First-principles data

TASK predicts that F₇KSc₂ in Cmmm, No. 65 has a theoretical energy difference ΔEg between the smallest direct and fundamental band gaps in TASK of 0.03 eV.
TASK gives BaO₃Zn₂ in Immm, No. 71 a theoretical energy difference ΔEg between the smallest direct and fundamental band gaps in TASK of 0.57 eV.
TASK predicts that MoO₆Sr₃ in R3̄, No. 148 has a theoretical energy difference ΔEg between the smallest direct and fundamental band gaps in TASK of 0.00 eV.
TASK gives B20 RuSi a theoretical energy difference ΔEg between the smallest direct and fundamental band gaps in TASK of 0.11 eV.
TASK gives CuAu-ordered AlAs₂Ga a theoretical energy difference ΔEg between the smallest direct and fundamental band gaps in TASK of 0.17 eV.
TASK predicts that N₂SrZr in R3̄m, No. 166 has a theoretical energy difference ΔEg between the smallest direct and fundamental band gaps in TASK of 0.52 eV.
TASK gives Ag2ZnSiS4 in I-4 a theoretical energy difference ΔEg between the smallest direct and fundamental band gaps in TASK of 0.16 eV.
TASK predicts that CdP₂Si in I4̄2d, No. 122 has a theoretical energy difference ΔEg between the smallest direct and fundamental band gaps in TASK of 0.00 eV.
TASK gives wurtz-stannite Ag₂CdGeS₄ a theoretical energy difference ΔEg between the smallest direct and fundamental band gaps in TASK of 0.00 eV.
TASK predicts that BeCu₂GeS₄ in I4̄, No. 82 has a theoretical energy difference ΔEg between the smallest direct and fundamental band gaps in TASK of 0.28 eV.
TASK predicts that GeNa₂O₄Zn in Pc, No. 7 has a theoretical energy difference ΔEg between the smallest direct and fundamental band gaps in TASK of 0.10 eV.
TASK predicts that Li₂Se₃Sn in Cc, No. 9 has a theoretical energy difference ΔEg between the smallest direct and fundamental band gaps in TASK of 0.00 eV.
TASK predicts that InNaSn₂ in P2₁2₁2₁, No. 19 has a theoretical energy difference ΔEg between the smallest direct and fundamental band gaps in TASK of 0.24 eV.
TASK predicts that Cd₄S₅Zn in R3m, No. 160 has a theoretical energy difference ΔEg between the smallest direct and fundamental band gaps in TASK of 0.00 eV.
TASK predicts that Li₄Se₄Sn in Pnma, No. 62 has a theoretical energy difference ΔEg between the smallest direct and fundamental band gaps in TASK of 0.11 eV.
TASK predicts that GaO₆Sc₃ in R3̄, No. 148 has a theoretical energy difference ΔEg between the smallest direct and fundamental band gaps in TASK of 0.08 eV.
TASK predicts that Cu4TiS4 in I-42m has a theoretical energy difference ΔEg between the smallest direct and fundamental band gaps in TASK of 0.29 eV.
TASK gives SrAs2O6 in P-31m a theoretical energy difference ΔEg between the smallest direct and fundamental band gaps in TASK of 0.28 eV.
TASK predicts that Na2CdGeO4 in I-4 has a theoretical energy difference ΔEg between the smallest direct and fundamental band gaps in TASK of 0.19 eV.
TASK gives AlO₆Ta₂ in P4₂/mnm, No. 136 a theoretical energy difference ΔEg between the smallest direct and fundamental band gaps in TASK of 0.01 eV.
TASK predicts that ClIn₅S₅ in P2₁/m, No. 11 has a theoretical energy difference ΔEg between the smallest direct and fundamental band gaps in TASK of 0.05 eV.
TASK predicts that Ba3La4O9 in R3 has a theoretical energy difference ΔEg between the smallest direct and fundamental band gaps in TASK of 0.00 eV.
TASK predicts that pyrite-type CdS₂ has a theoretical energy difference ΔEg between the smallest direct and fundamental band gaps in TASK of 0.29 eV.
TASK predicts that α-Ga4GeO8 in C2/m has a theoretical energy difference ΔEg between the smallest direct and fundamental band gaps in TASK of 0.01 eV.